Simulation summary

| formula | space group | system | functional | result | observed |
|---|---|---|---|---|---|
| AlVO3 | R-3 | - | r²SCAN | volumetric mass density 4.51 g/cm^3; energy relative to the most stable decomposition products 33 meV per atom; atomisation energy per atom 6.31 eV per atom | - |
| KNiCoTe₂ | No. 119 | - | r2SCAN+rVV10 | volumetric mass density 5.77 g/cm^3; energy relative to the most stable decomposition products 95 meV per atom; atomisation energy per atom 3.56 eV per atom; DOS at the Fermi level 0.45 per eV per atom | - |
| WSeF₂ | No. 157 | - | r2SCAN+U+rVV10 | volumetric mass density 6.96 g/cm^3; energy relative to the most stable decomposition products 49 meV per atom | - |
| HfNbC₂ | No. 166 | - | r²SCAN | volumetric mass density 10.38 g/cm^3; energy relative to the most stable decomposition products -6 meV per atom; atomisation energy per atom 7.89 eV per atom; DOS at the Fermi level 0.31 per eV per atom | - |
| V2RuAg | P4/nmm | - | r²SCAN | volumetric mass density 8.95 g/cm^3; energy relative to the most stable decomposition products 204 meV per atom; atomisation energy per atom 4.70 eV per atom; DOS at the Fermi level 0.70 per eV per atom | - |
| AuZn₂Bi | No. 194 | - | r2SCAN+rVV10 | volumetric mass density 10.27 g/cm^3; energy relative to the most stable decomposition products 208 meV per atom; atomisation energy per atom 2.37 eV per atom; DOS at the Fermi level 0.38 per eV per atom | - |
| Sc₂Si₅Sb₃ | No. 160 | - | r2SCAN+rVV10 | volumetric mass density 4.22 g/cm^3; energy relative to the most stable decomposition products 238 meV per atom; atomisation energy per atom 4.30 eV per atom; DOS at the Fermi level 0.42 per eV per atom | - |
| CBi₂ | No. 147 | - | r2SCAN+rVV10 | volumetric mass density 8.95 g/cm^3; energy relative to the most stable decomposition products 29 meV per atom; atomisation energy per atom 4.24 eV per atom; DOS at the Fermi level 0.14 per eV per atom | - |
| Mg₃W₇N₁₂ | No. 162 | - | GGA-PBEsol | volumetric mass density 11.43 g/cm^3; energy relative to the most stable decomposition products 0 meV per atom; DOS at the Fermi level 0.03 per eV per atom | - |
| PtAu2MoO6 | Pca21 | no spin | r²SCAN | volumetric mass density 9.87 g/cm^3; atomisation energy per atom 4.48 eV per atom | - |
| Y₂Cu₂O₅ | No. 62 | - | r2SCAN+U | volumetric mass density 5.16 g/cm^3 | - |
| TiIrSiO₆ | No. 102 | - | r2SCAN+U | volumetric mass density 6.99 g/cm^3; energy relative to the most stable decomposition products 126 meV per atom | - |
| LaGa₃O₃ | No. 2 | - | r²SCAN | volumetric mass density 5.67 g/cm^3; energy relative to the most stable decomposition products 74 meV per atom; atomisation energy per atom 5.04 eV per atom; DOS at the Fermi level 0.07 per eV per atom | - |
| SrSnSb₂ | No. 19 | - | r2SCAN+rVV10 | volumetric mass density 5.53 g/cm^3; energy relative to the most stable decomposition products 62 meV per atom; atomisation energy per atom 3.31 eV per atom | - |
| Sc(AsF₆)F₂ | No. 84 | - | r2SCAN+rVV10 | volumetric mass density 2.30 g/cm^3; energy relative to the most stable decomposition products 10 meV per atom; atomisation energy per atom 4.49 eV per atom | - |
| BaCuFeO₃ | No. 13 | - | r2SCAN+U | volumetric mass density 5.60 g/cm^3 | - |
| MnFe2 | Fd-3m | - | r²SCAN | volumetric mass density 7.10 g/cm^3; energy relative to the most stable decomposition products 132 meV per atom; atomisation energy per atom 4.05 eV per atom; DOS at the Fermi level 0.76 per eV per atom | - |
| CoSe2 | Pbca | - | r²SCAN | volumetric mass density 6.97 g/cm^3; energy relative to the most stable decomposition products 13 meV per atom; atomisation energy per atom 3.58 eV per atom; DOS at the Fermi level 0.27 per eV per atom | CoSe2 (trogtalite, pyrite type, cubic, Pa-3): density 7.09 g/cm³ |
| BePN₂ | No. 12 | - | r²SCAN | volumetric mass density 2.98 g/cm^3; energy relative to the most stable decomposition products 103 meV per atom; atomisation energy per atom 5.09 eV per atom | - |
| ZnCO₃·5H₂O | No. 2 | - | r2SCAN+rVV10 | volumetric mass density 2.39 g/cm^3; energy relative to the most stable decomposition products 22 meV per atom; atomisation energy per atom 3.96 eV per atom | - |
| TiBi₂ | No. 140 | - | r2SCAN+rVV10 | volumetric mass density 10.73 g/cm^3; atomisation energy per atom 3.54 eV per atom; DOS at the Fermi level 0.296 per eV per atom | - |
| CuMnO₂ | No. 15 | - | r2SCAN+U | volumetric mass density 5.48 g/cm^3 | CuMnO2 (crednerite, C2/m): density 5.3 g/cm³ |
| BaCr₂SnS₅ | No. 12 | - | r²SCAN | volumetric mass density 3.97 g/cm^3; energy relative to the most stable decomposition products 105 meV per atom; atomisation energy per atom 4.17 eV per atom | - |
| ScB₃S₆ | No. 176 | - | r2SCAN+rVV10 | volumetric mass density 2.08 g/cm^3; energy relative to the most stable decomposition products 40 meV per atom; atomisation energy per atom 5.03 eV per atom | - |
| Y₂IrO₅ | No. 115 | - | r²SCAN | volumetric mass density 7.24 g/cm^3; energy relative to the most stable decomposition products 89 meV per atom; atomisation energy per atom 6.40 eV per atom; DOS at the Fermi level 0.18 per eV per atom | - |
| Ca3MoO5 | C2/c | - | r²SCAN | volumetric mass density 4.20 g/cm^3; energy relative to the most stable decomposition products 108 meV per atom; atomisation energy per atom 5.69 eV per atom | - |
| Co₂F₇ | No. 15 | - | r2SCAN+U | volumetric mass density 3.79 g/cm^3; energy relative to the most stable decomposition products 58 meV per atom; DOS at the Fermi level 0.19 per eV per atom | - |
| Ag₄Cu₅O₁₀ | No. 10 | - | r²SCAN | volumetric mass density 6.32 g/cm^3; energy relative to the most stable decomposition products 46 meV per atom; atomisation energy per atom 3.59 eV per atom; DOS at the Fermi level 0.42 per eV per atom | - |
| YAu₄P₂F | No. 65 | - | r2SCAN+rVV10 | volumetric mass density 10.36 g/cm^3; energy relative to the most stable decomposition products 204 meV per atom; atomisation energy per atom 4.35 eV per atom; DOS at the Fermi level 0.18 per eV per atom | - |
| MnRuCu3As | P21/m | - | r²SCAN | volumetric mass density 8.51 g/cm^3; energy relative to the most stable decomposition products 53 meV per atom; atomisation energy per atom 4.15 eV per atom; DOS at the Fermi level 0.33 per eV per atom | - |
| CaSnO₃ | No. 62 | - | r²SCAN | volumetric mass density 5.55 g/cm^3; energy relative to the most stable decomposition products -24 meV per atom; atomisation energy per atom 5.27 eV per atom | density 5.572 g/cm³ (perovskite type, X-ray cell volume) |
| Au2AgGa | I-4 | - | GGA-PBEsol | volumetric mass density 13.93 g/cm^3; DOS at the Fermi level 0.33 per eV per atom | - |